Computed values

Calculations on bis(ethylcyclopentadienyl)ruthenium adsorbed on a full inhibitor layer of acetylacetone (enol) (bound by Hacac + OH* → C5H7O2* + H2O; 2.0 per nm²) on amorphous TiO2 with 4.1×10¹⁴ OH/cm² (supercell area of 1.46 nm²) with optB88-vdW//r2SCAN+rVV10 (remark: not checked against measurements; includes a rearrangement of the surface; one patch of a glass that a learned potential made) yield a molecular adsorption energy (negative if bound) of -1.43 eV. With ωB97M-V//r2SCAN+rVV10, we obtain for RuO4 adsorbed on a full inhibitor layer of CF3COOH (bound by CF3COOH + OH* → C2O2F3* + H2O; 3.4 per nm²), less one molecule per cell, on amorphous SiO2 with 4.1×10¹⁴ OH/cm² (supercell area of 1.45 nm²) (remark: not checked against measurements; one patch of a glass that a learned potential made; the slab has a lower form) a molecular adsorption energy (negative if bound) of -0.48 eV. Calculations on GeH4 adsorbed on a-Si3N4 surface bearing 4.3 NH2 groups and 4.3 NH groups per nm² (supercell area of 1.16 nm²) with optB88-vdW//r2SCAN+rVV10 (remark: not checked against measurements; one patch of a glass that a learned potential made; the slab has a lower form) yield a molecular adsorption energy (negative if bound) of -0.40 eV. Calculations on bis(ethylcyclopentadienyl)ruthenium adsorbed on a full inhibitor layer of methanesulfonic acid (bound by MeSO3H → CH3SO3* + ½ H2; 5.7 per nm²) on bare ruthenium(0001) (supercell area of 1.57 nm²) with rev-vdW-DF2//r2SCAN+rVV10 (remark: not checked against measurements; the reference layer relaxed to a lower form) yield a molecular adsorption energy (negative if bound) of -0.68 eV. Calculations on MoO2Cl2 adsorbed on a full inhibitor layer of pyridine (bound by pyridine → C5H4N* + ½ H2; 4.7 per nm²) on bare W(110) (1.48 nm² cell) with rev-vdW-DF2//r2SCAN+rVV10 (remark: not checked against measurements; it binds more strongly between the inhibitors; the adsorbed precursor is ionized, so this holds only at about one per cell) yield a molecular adsorption energy (negative if bound) of -0.83 eV. With r2SCAN+rVV10, we obtain for bis(ethylcyclopentadienyl)ruthenium adsorbed on a full inhibitor layer of pivalic acid (bound by tBuCOOH → C5H9O2* + ½ H2; 3.9 per nm²) on clean (100)-oriented TiN surface (supercell area of 1.78 nm²) (remark: not checked against measurements; its electronic state is in doubt; the reference layer relaxed to a lower form) a molecular adsorption energy (negative if bound) of -0.54 eV. With HSE06-D3(BJ)//r2SCAN+rVV10, we obtain for tricarbonyl(trimethylenemethane)ruthenium adsorbed on a full inhibitor layer of acetic acid (bound by AcOH + OH* → C2H3O2* + H2O; 6.7 per nm²), less one molecule per cell, on amorphous HfO2 with 6.7 OH per nm² (1.19 nm² cell) (remark: not checked against measurements; one patch of a glass that a learned potential made) a molecular adsorption energy (negative if bound) of -0.56 eV. With HSE06-D3(BJ)//r2SCAN+rVV10, we obtain for MoO2Cl2 adsorbed on native oxide of molybdenum, modeled as amorphous MoO3 with 4.1 OH per nm² (supercell area of 1.46 nm²) (remark: not checked against measurements; one patch of a glass that a learned potential made) a molecular adsorption energy (negative if bound) of -0.81 eV.